Simulation summary

At the optB88-vdW//r2SCAN+rVV10 level, the reaction BuNH2 → C4H10N* + H* (by N-H scission, opening one of the surface's Si-O bonds; BuNH2 = butylamine) on a-SiO2 with a surface OH coverage of 4.1 per nm² (lateral cell area: 1.45 nm²) (remark: r2SCAN+rVV10 missed its lab check on barriers; one patch of a glass that a learned potential made; the slab has a lower form) shows an activation barrier relative to the adsorbed state of 1.66 eV and a transition-state energy referenced to the reactants at infinite separation of 0.16 eV.
According to HSE06-D3(BJ)//r2SCAN+rVV10 with a ωB97M-V cluster correction, the reaction Cl* + H* → HCl(g) (recombinative desorption) at neighbouring atoms of two dimers in one row (Si-Cl and Si-H) on otherwise H-covered Si(001)-2×1, strained by −3.0% in its plane (2.22 nm² cell) (remark: r2SCAN+rVV10 missed its lab check on barriers; a state with two lone dangling bonds may have a lower, spin-polarized form; the saddle may be that of another motion) has an E_a of 3.11 eV and an energy barrier of the reverse surface reaction, from adsorbed products of 0.01 eV.